We ran r2SCAN on hexagonal TaSiN₃ (space group P6₃/mmc, No. 194) and found that its magnetic moment is 0.00 μB per atom.
We ran r2SCAN on triclinic CsAg₂Fe₃F₁₂ (space group P1, No. 1) and found that its magnetic moment is 0.00 μB per atom.
When tetragonal CdAl₃Sb₅ (space group I4₁/a, No. 88) is calculated with r2SCAN+rVV10, the calculated bandgap energy is 1.03 eV.
When monoclinic Sr₂Y₂Se₅ (space group C2/m, No. 12) is calculated with r2SCAN, the calculated smallest valence-to-conduction band separation at the same k-point is 2.47 eV.
When CoRu5 (space group P-6m2) is calculated with r2SCAN, the maximum local magnetic moment is 1.80 μ_B, the μ_0M_s is 0.00 T, the abs((N_↑ − N_↓)/(N_↑ + N_↓)) at EF is 0.00 % and the ferromagnetic stabilization energy relative to the lowest competing magnetic order is -5 meV per magnetic atom.
When hexagonal ThC (space group P6̄2m, No. 189) is calculated with r2SCAN, the E_form is -0.08 eV atom⁻¹. As measured, ThC (Fm-3m) has a formation enthalpy of -29.6 kcal/mol (298.15 K, combustion calorimetry).
We ran r2SCAN+rVV10 on TiSnAs2 (space group P-3m1) (no spin) and found that its density ρ is 6.43 g/cm³, its crystal binding energy relative to isolated atoms is 4.09 eV atom⁻¹ and its density of states at the Fermi energy is 0.506 per eV per atom.
When LuCuO3 (space group Pbcm) is calculated with r2SCAN+U, the calculated bandgap energy is 1.00 eV.
When monoclinic MnSnO₄ (space group P2₁/c, No. 14) is calculated with r2SCAN+U, the modulus of elasticity in shear is 114 GPa and the elastic modulus is 292 GPa.
We ran r2SCAN+rVV10 on rhombohedral Zn₃Sb₂P₄ (space group R3̄m, No. 166) and found that its E_form is -0.02 eV atom⁻¹.
When trigonal LaMn₂N₂ (space group P3̄m1, No. 164) is calculated with r2SCAN, the modulus of elasticity in shear is 80 GPa and the elastic modulus is 200 GPa.
When a (001)-oriented orthorhombic Al₂W₃N₆ surface (space group Cmcm, No. 63) is calculated with r2SCAN, the work function is 4.09 eV.
When γ-Si3N4 (space group Fd-3m) is calculated with r2SCAN (remark: with a line 87% as strong at 848 cm⁻¹), the Raman shift of the strongest line above 50 cm⁻¹ is 527 cm^-1.
When double perovskite Ba₂ScOsO₆ is calculated with r2SCAN, the cell volume per atom is 13.6 Å³ per atom.
When orthorhombic Li₃FeN₂ (space group Cmce, No. 64) is calculated with HSE06, the calculated bandgap energy is 3.07 eV.
When tetragonal V₃Fe₅Zn₂ (space group P4/mmm, No. 123) is calculated with r2SCAN, the E_form is -0.08 eV atom⁻¹.